First-principles data

diamond cubic silicon (space group Fd-3m, cubic), N interstitial paired with a C interstitial (Nᵢ–Cᵢ), charge 0, Cs symmetry, local vibrational mode: the 6th highest of 6, mostly of atoms other than the defect's N and C by r²SCAN => harmonic vibrational frequency 536 cm⁻¹, harmonic wavenumber after ¹⁴N → ¹⁵N isotopic substitution at the defect N atom 536 cm⁻¹, vibrational frequency in the harmonic approximation with the defect's C labelled as ¹³C rather than ¹²C 536 cm⁻¹
α-cristobalite SiO₂(101) slab bearing 4.9 single silanols (≡Si-OH) per square nanometer of surface, gain peak (mostly the O-H stretch of hydrogen-bonded OH bonded to Si; the higher in wavenumber of 2 such) in the infrared difference spectrum (after less before, reacting groups only, field normal to the surface, 20 cm-1 line width) of the step Hf-O-H* + SiCl4 → Hf-O-SiCl3* + HCl (earlier: HfCl4 binds at O-H and loses Cl as HCl, then H2O replaces the grafted group's Cl with OH, releasing HCl (three times)), cell covering 1.6 square nanometres by r2SCAN+rVV10 (remark: such values missed their lab check in r2SCAN+rVV10; the product may have lower forms) => harmonic frequency 3481 cm⁻¹